{"compound": "NaInNbP₃O₁₂", "space_group": "R3c", "method": "DFT (r2SCAN)", "crystallographic density D_x [g/cm³]": 3.47, "formation energy ΔE_cp relative to the most competing phases [meV atom⁻¹]": 22, "cohesive energy per atom [eV/atom]": 5.47}
{"compound": "NiBiSe(110) surface", "space_group": "P2₁3", "system": "non-spin-polarized", "method": "r²SCAN+rVV10", "γ_surf [J m-2]": 0.82}
{"compound": "Sc₃SbTe₃", "space_group": "Pm3̄m", "system": "temperature: 300", "method": "DFT (r2SCAN)", "Γ_4ph/Γ_total of heat-carrying phonons at room temperature (r2SCAN, BTE) [%]": 11.3, "r2SCAN BTE mean free path Λ_50 at 50% thermal conductivity accumulation at room temperature [nm]": 19.0}
{"compound": "V₂Si₂O₇", "space_group": "Fd3̄m", "method": "r²SCAN+rVV10", "formation energy [eV/atom]": -2.84}